Calculated properties

| Formula | Space group | System | Theory | Remark | Result |
|---|---|---|---|---|---|
| monoclinic gallium oxide | - | In_Ga–Li_Ga complex, charge -1, spin 1/2, on the Ga site with 4 O at a mean 1.84 Å and the Ga site with 6 O at a mean 2.00 Å, about C1 symmetry, nucleus: Li with 4 O at 1.83 to 2.00 Å, part of the defect, 2.0 Å from the atom with the most spin | PBEsol on HSE06 geometries | - | isotropic ⁷Li hyperfine coupling a -2.81 MHz; axial ⁷Li hyperfine coupling b (A∥ = a + 2b) 1.74 MHz; quadrupole coupling eQVzz/h of ⁷Li -0.15 MHz; net spin on the atom (in its Voronoi cell) -0.003 electrons |
| monoclinic HfO2 | P21/c | Ba on Hf's site next to interstitial Li, charge 0, spin 1/2, about C1 symmetry, nucleus: Li with 4 O at 1.82 to 1.96 Å and 3 Hf at 2.63 to 2.72 Å, part of the defect, 2.88 Å from the atom with the most spin | PBEsol on HSE06 geometries | this charge is never the stable one | isotropic ⁷Li hyperfine coupling a -1.31 MHz; axial ⁷Li hyperfine coupling b (A∥ = a + 2b) 1.50 MHz; quadrupole coupling eQVzz/h of ⁷Li -0.25 MHz; net spin on the atom (in its Voronoi cell) -0.002 electrons |
| gallium nitride | - | Li_Ga–P_N complex, charge -1, spin 1/2, about C3v symmetry, nucleus: Li with 3 N at 1.95 to 1.96 Å, 1 P at 2.37 Å and 3 Ga at 2.69 Å, part of the defect, 2.37 Å from the atom with the most spin | HSE06 | - | isotropic ⁷Li hyperfine coupling a -4.84 MHz; axial ⁷Li hyperfine coupling b (A∥ = a + 2b) 2.36 MHz; quadrupole coupling eQVzz/h of ⁷Li -0.39 MHz; field-gradient asymmetry η 0.00; net spin on the atom (in its Voronoi cell) 0.043 electrons; net s spin on the atom (in its PAW sphere) -0.001 electrons |
| MgO | Fm-3m | Li on Mg's site next to interstitial H, charge -1, spin 1/2, about C3v symmetry, nucleus: Li with 1 H at 1.69 Å and 3 O at 2.00 Å, part of the defect, 1.69 Å from the atom with the most spin | r²SCAN on HSE06 geometries | this charge is never the stable one | isotropic ⁷Li hyperfine coupling a 13.6 MHz; axial ⁷Li hyperfine coupling b (A∥ = a + 2b) 4.14 MHz; quadrupole coupling eQVzz/h of ⁷Li -0.04 MHz; net spin on the atom (in its Voronoi cell) 0.012 electrons |